## Mn [Fm-3m]
MEAM (force field) results
total energy with respect to the P4132 structure: 5.11 meV/atom